Calculated properties

| Crystal | System | Theory | Remark | Ground-state IAO charge of O [e] |
|---|---|---|---|---|
| SiO$_2$/4H-SiC(1-100) | O atom (bonded to 1 C at 1.52 Å and 2 Si at 1.83 to 1.91 Å; 4.5 Å from the defect's centre; 1.0 Å into the amorphous SiO2 from the interface) at an O vacancy (charge +2; 0.3 Å into the amorphous SiO2 from the interface) in a stack | DFT-HSE06 | one small model of the interface | -0.60 |
| monoclinic HfO$_2$(001)/amorphous SiO$_2$ stack | O atom (bonded to 1 Si at 1.58 Å and 1 Hf at 2.01 Å with an angle of 117°; 3.4 Å from the defect's centre; 0.3 Å into the amorphous SiO2 from the interface) at an O vacancy with 2 Al in place of 2 Hf beside it (charge +2; 1.2 Å into the monoclinic HfO2 from the interface) in a stack | DFT-HSE06 | one small model of the interface; atoms move off their sites | -0.86 |